Computed values

| crystal | symmetry | system | method | remark | peak traction (in rigid separation) [GPa] | relative change in the peak traction (from the pure crystal's) [%] |
|---|---|---|---|---|---|---|
| GaN | P63mc | cleavage through a sheet of interstitial H in the (10-10) plane, wurtzite structure, 12.09 H per nm² or 2 per primitive cell of the plane, neutral cell, cut between atomic planes 1.84 Å apart, with Ga and N outermost on both sides | r²SCAN | not checked against measurements; the guests shear the closed cell, which makes the changes in the works too low; the guests' form in the crystal is probably only metastable | 10.9 | -70.8 |